rev-vdW-DF2 run on monoclinic SnZr₂HfTe₈ (Cm, #8) finished: N(E) within ~0.4 eV of EF = 0.373 states/eV per atom
PBEsol run on hexagonal NbSiC₂ (P6₃mc, #186) finished: N(E) within ~0.4 eV of EF = 0.404 states/eV per atom
LDA run on tetragonal ZnAuMn₂ (P4/mmm, #123) finished: N(E) within ~0.4 eV of EF = 0.757 states/eV per atom, largest on-site spin moment = 3.189 μB
optB88-vdW run on trigonal Zr₄SSeTe₆ (P3m1, #156), fixed Mo₄SSeTe₆ cell (remark: doubtful) finished: N(E) within ~0.4 eV of EF = 0.873 states/eV per atom
r²SCAN run on trigonal TaTiHfN₃ (P3̄m1, #164), P3̄m1 atomic arrangement with 0% mixed pairs finished: N(E) within ~0.4 eV of EF = 0.380 states/eV per atom, total energy with respect to the P3m1-ordered phase = 17.80 meV atom⁻¹
r2SCAN+SOC run on hexagonal SbB₇N₈ (P6̄m2, #187) finished: N(E) within ~0.4 eV of EF = 0.107 states/eV per atom
PBE+D3(BJ) run on PbGa4Te7 (P-3m1), -4.5% biaxial strain in the (0001) plane, other dimensions held finished: N(E) within ~0.4 eV of EF = 0.406 states/eV per atom, average in-plane stress (tensile positive) = -6.492 GPa
r2SCAN+rVV10 run on monoclinic SnSiGe₈C₂ (Cm, #8) finished: N(E) within ~0.4 eV of EF = 0.078 states/eV per atom
PBE run on tetragonal PdMn (P4/mmm, #123) finished: N(E) within ~0.4 eV of EF = 0.487 states/eV per atom, largest on-site spin moment = 3.615 μB; vs measured: PdMn (CuAuI type, P4/mmm): ordered moment = 4.4 μB (for Mn, 298 K, neutron diffraction)
PBE run on monoclinic MoGeSi (P2₁/m, #11), under uniaxial strain of +1% in the [100] direction finished: N(E) within ~0.4 eV of EF = 0.139 states/eV per atom, strain-induced change in total energy = 1.220 meV atom⁻¹, uniaxial normal stress (compression negative) = 2.592 GPa
PBEsol run on monoclinic Mo₅WN₆ (C2/m, #12), under uniaxial strain of +1% in the [001] direction finished: N(E) within ~0.4 eV of EF = 0.469 states/eV per atom, strain-induced change in total energy = 2.041 meV atom⁻¹, uniaxial normal stress (compression negative) = 6.903 GPa
MS2 run on trigonal Al₂Ga₄N₃As₃ (P3m1, #156) finished: N(E) within ~0.4 eV of EF = 0.065 states/eV per atom
PBE run on trigonal V₂HfSi₃C₆ (P31m, #157) finished: N(E) within ~0.4 eV of EF = 0.443 states/eV per atom
AM05 run on tetragonal Ta₁₁MgSi₈ (P4/m, #83) finished: N(E) within ~0.4 eV of EF = 0.376 states/eV per atom
SCAN run on orthorhombic CrVW₂N₄ (Pmm2, #25), under uniaxial strain of +2% in the [100] direction finished: N(E) within ~0.4 eV of EF = 0.521 states/eV per atom
optB88-vdW run on monoclinic In₆PAs₂Sb₃ (Cm, #8) finished: N(E) within ~0.4 eV of EF = 0.432 states/eV per atom